When CaAs2O4 [I4/mmm] is calculated with SCAN, the volume per atom is 12.8 A^3/atom.